Simulation summary

[SCAN] RbZn2BO3H2 (R32): calculated band gap = 4.67 eV
[GGA-PBE] C4Si2TaTi (P3m1), +1.6% biaxial strain in the (11-20) plane: strain normal to the (11-20) plane = -0.864 %
[vdW-DF-cx] NiRuSn8 (I-4c2): volume = 23.0 Å³/atom
[GGA-PBE] Fe2Ni9Pt (P4/mmm): net moment = 0.97 μB/atom